Computed values

At the r2SCAN meta-GGA level, SrCo₂Ge₂ [I4/mmm] shows a lowest zone-center optical phonon frequency (negative if imaginary) of 139.8 cm⁻¹.